First-principles data

Crystal; Case; Theory; Remark; Result
SnS-type monolayer SnS; at +2% strain along the armchair axis with the other axis held, relaxed from a polar start; PBEsol with spin-orbit coupling; not checked against measurements; "valence band maximum relative to the vacuum above (at 0.79 of the way from Γ to X) -4.524 eV; conduction band minimum relative to the vacuum above (at 0.80 of the way from Γ to Y) -3.358 eV"
stack of α-In2Se3-type Ga2Se3 (fourfold side up), α-In2Se3-type Ga2Se3 (fourfold side down) and α-In2Se3-type Ga2Se3 (fourfold side up) (bottom to top) in AcBbA BcCaB CbAaC stacking; sites lettered from the bottom, anions in capitals; HSE06 on r²SCAN+rVV10 geometries; not checked against measurements; "valence band maximum relative to the vacuum above (at 0.32 of the way from Γ to M) -5.248 eV; share of the valence band maximum on layer 1 from the bottom 0.00 %; share of the valence band maximum on layer 2 from the bottom 64 %; share of the valence band maximum on layer 3 from the bottom 35 %; conduction band minimum relative to the vacuum above (at Γ) -3.645 eV; share of the conduction band minimum on layer 1 from the bottom 36 %"
3-layer WSe2 with AbA BcB CaC stacking; sites lettered from the bottom, anions in capitals; rev-vdW-DF2; not checked against measurements; "valence band maximum relative to the vacuum above -5.185 eV; conduction band minimum relative to the vacuum above -4.017 eV"
vdW trilayer of MoS2 (AbA, bottom), MoS2 (CaC, middle) and WS2 (AcA, top); sites lettered from the bottom, anions in capitals, strained to a common lattice; optB86b-vdW; not checked against measurements; "valence band maximum relative to the vacuum above -5.499 eV; conduction band minimum relative to the vacuum above -4.375 eV"
1T-HfS2 bilayer in the AA (AbC AbC) configuration; sites lettered from the bottom, anions in capitals; LDA; not checked against measurements; "valence band maximum relative to the vacuum above -6.367 eV; conduction band minimum relative to the vacuum above -5.490 eV"
a 5-layer stack of MoS2 in AbA BcB CaC AbA CaC stacking; sites lettered from the bottom, anions in capitals; optB86b-vdW; not checked against measurements; "valence band maximum relative to the vacuum above -5.487 eV; conduction band minimum relative to the vacuum above -4.541 eV"
antiparallel bilayer of boron phosphide on WS2 in AbA Ba stacking; sites lettered from the bottom, anions in capitals, strained to a common lattice; r²SCAN+rVV10; not checked against measurements; "valence band maximum relative to the vacuum above (at K) -5.314 eV; share of the valence band maximum on layer 1 from the bottom 1 %; share of the valence band maximum on layer 2 from the bottom 99 %; conduction band minimum relative to the vacuum above (at K) -4.197 eV; share of the conduction band minimum on layer 1 from the bottom 5 %; share of the conduction band minimum on layer 2 from the bottom 95 %"
a 4-layer stack of WS2 in AbA BcB AbA BaB stacking; sites lettered from the bottom, anions in capitals; r²SCAN+rVV10; not checked against measurements; "valence band maximum relative to the vacuum above (at Γ) -5.323 eV; share of the valence band maximum on layer 1 from the bottom 12 %; share of the valence band maximum on layer 2 from the bottom 46 %; share of the valence band maximum on layer 3 from the bottom 35 %; share of the valence band maximum on layer 4 from the bottom 7 %; conduction band minimum relative to the vacuum above (at 0.53 of the way from Γ to K) -4.034 eV"
3-layer stack of GaSe in AbbA BccB CbbC stacking; sites lettered from the bottom, anions in capitals; rev-vdW-DF2 with spin-orbit coupling; not checked against measurements; "valence band maximum relative to the vacuum above (at 0.11 of the way from Γ to K) -5.505 eV; share of the valence band maximum on layer 1 from the bottom 26 %; share of the valence band maximum on layer 2 from the bottom 48 %; share of the valence band maximum on layer 3 from the bottom 26 %; conduction band minimum relative to the vacuum above (at Γ) -4.368 eV; share of the conduction band minimum on layer 1 from the bottom 32 %"
bilayer of WSSe (Se-W-S from the bottom) on MoSSe (S-Mo-Se from the bottom) in AbA CaC stacking; sites lettered from the bottom, anions in capitals, strained to a common lattice; HSE06 on r²SCAN+rVV10 geometries; not checked against measurements; "valence band maximum relative to the vacuum above (at Γ) -6.110 eV; share of the valence band maximum on layer 1 from the bottom 33 %; share of the valence band maximum on layer 2 from the bottom 67 %; conduction band minimum relative to the vacuum above (at K) -4.325 eV; share of the conduction band minimum on layer 1 from the bottom 100 %; share of the conduction band minimum on layer 2 from the bottom 0.00 %"
HfSe2/CuInP2Se6 heterostructure (monolayer on polar monolayer); √3×√3 on 1×1 cells, rotated by 30°, the polar layer strained to fit, the polar layer's dipole away from HfSe2, which lies on its side without the Cu; HSE06 on r²SCAN+rVV10 geometries; not checked against measurements; "valence band maximum relative to the vacuum above (at Γ in the supercell's folded zone) -6.108 eV; share of the valence band maximum on layer 1 from the bottom 0.00 %; share of the valence band maximum on layer 2 from the bottom 100 %; conduction band minimum relative to the vacuum above (at M in the supercell's folded zone) -4.827 eV; share of the conduction band minimum on layer 1 from the bottom 1 %; share of the conduction band minimum on layer 2 from the bottom 99 %"
parallel bilayer of PtS2 on H-MoTe2 in AbA CaB stacking; sites lettered from the bottom, anions in capitals, strained to a common lattice; LDA; not checked against measurements; "valence band maximum relative to the vacuum above -5.425 eV; conduction band minimum relative to the vacuum above -4.807 eV"
a bilayer of α-In2Se3 (fourfold side up) on α-In2Se3 (fourfold side down) in AbBcA BaCcB stacking; at +4% biaxial strain, sites lettered from the bottom, anions in capitals; LDA; "not checked against measurements; rough, as the gap is nearly or fully closed"; "valence band maximum relative to the vacuum above -5.093 eV; conduction band minimum relative to the vacuum above -5.087 eV"
R-stacked bilayer of trigonal prismatic MoSe2 with the top-layer anions directly above the bottom-layer metal atoms; at -1% biaxial strain, sites lettered from the bottom, anions in capitals; optB86b-vdW; not checked against measurements; "valence band maximum relative to the vacuum above -5.415 eV; conduction band minimum relative to the vacuum above -4.148 eV"
MoSSe/MoSe2 heterobilayer with AbA CbC stacking (top layer Se-Mo-S from the bottom up); sites lettered from the bottom, anions in capitals, strained to a common lattice; rev-vdW-DF2; not checked against measurements; "valence band maximum relative to the vacuum above -6.086 eV; conduction band minimum relative to the vacuum above -4.838 eV"
van der Waals heterostructure of monolayer WS2 on polar monolayer Ga2S3 (α-In2Se3 structure); 2×2 on √3×√3 cells, rotated by 30°, the polar layer strained to fit, the polar layer's dipole away from WS2, which lies on its sixfold side; r²SCAN+rVV10; not checked against measurements; "valence band maximum relative to the vacuum above (at Γ in the supercell's folded zone) -5.947 eV; share of the valence band maximum on layer 1 from the bottom 7 %; share of the valence band maximum on layer 2 from the bottom 93 %; conduction band minimum relative to the vacuum above (at Γ in the supercell's folded zone) -5.162 eV; share of the conduction band minimum on layer 1 from the bottom 96 %; share of the conduction band minimum on layer 2 from the bottom 4 %"
parallel bilayer InSe with AbbA BccB stacking; at -2% biaxial strain, sites lettered from the bottom, anions in capitals; rev-vdW-DF2; not checked against measurements; "valence band maximum relative to the vacuum above -5.952 eV; conduction band minimum relative to the vacuum above -4.686 eV"
a bilayer of MoSSe (S-Mo-Se from the bottom) on MoSSe (Se-Mo-S from the bottom) in AbA CbC stacking; sites lettered from the bottom, anions in capitals; LDA; not checked against measurements; "valence band maximum relative to the vacuum above -4.752 eV; conduction band minimum relative to the vacuum above -3.943 eV"
van der Waals stack of 3 H-phase MoTe2 sheets in the order AbA, BaB, AbA; sites lettered from the bottom, anions in capitals; LDA; not checked against measurements; "valence band maximum relative to the vacuum above -4.986 eV; conduction band minimum relative to the vacuum above -4.206 eV"
single-layer ZrS2 capped with an oppositely oriented SnS2 monolayer in the AbC BaC arrangement; sites lettered from the bottom, anions in capitals, strained to a common lattice; optB86b-vdW; not checked against measurements; "valence band maximum relative to the vacuum above -6.616 eV; conduction band minimum relative to the vacuum above -5.567 eV"
van der Waals heterostructure of monolayer HfSe2 on polar monolayer Ga2Se3 (α-In2Se3 structure); 1×1 on 1×1 cells, the polar layer strained to fit, the polar layer's dipole away from HfSe2, which lies on its sixfold side; HSE06 on r²SCAN+rVV10 geometries; not checked against measurements; "valence band maximum relative to the vacuum above (at Γ) -6.106 eV; share of the valence band maximum on layer 1 from the bottom 0.00 %; share of the valence band maximum on layer 2 from the bottom 100 %; conduction band minimum relative to the vacuum above (at M) -4.874 eV; share of the conduction band minimum on layer 1 from the bottom 12 %; share of the conduction band minimum on layer 2 from the bottom 88 %"
5-layer stack of BN in Ab Bc Ca Bc Ab stacking; sites lettered from the bottom, anions in capitals; rev-vdW-DF2 with spin-orbit coupling; not checked against measurements; "valence band maximum relative to the vacuum above (at K) -6.038 eV; share of the valence band maximum on layer 1 from the bottom 50 %; share of the valence band maximum on layer 2 from the bottom 0.00 %; share of the valence band maximum on layer 3 from the bottom 0.00 %; share of the valence band maximum on layer 4 from the bottom 0.00 %; share of the valence band maximum on layer 5 from the bottom 50 %"
2D SnTe (monolayer, SnS prototype); at -2% strain along the armchair axis with the other axis held, relaxed from a polar start; HSE06 on r²SCAN+rVV10 geometries; not checked against measurements; "valence band maximum relative to the vacuum above (at 0.80 of the way from Γ to X) -4.208 eV; conduction band minimum relative to the vacuum above (at 0.83 of the way from Γ to X) -3.222 eV"
bilayer of α-In2Se3-type In2S3 (fourfold side down) in AbBcA CaAbC stacking; sites lettered from the bottom, anions in capitals; LDA; "not checked against measurements; rough, as the gap is nearly or fully closed; a layer's own planes slip at some shifts, so it may keep its form only by symmetry"; "valence band maximum relative to the vacuum above -7.172 eV; conduction band minimum relative to the vacuum above -7.212 eV"